First-principles data

B3LYP-D4/C-PCM with 12 explicit outer waters run on aqueous [Cr(NH3)4(OH)(H2O)]²⁺ ion, octahedral, quartet finished: mean chromium–ammonia bond length = 2.087 Å, Cr–O(H) bond length (avg.) = 1.948 Å, average Cr–Ow bond distance = 2.058 Å, number of hydrogen bonds donated to outer-sphere water molecules = 10, no. of H-bonds accepted from outer H₂O = 2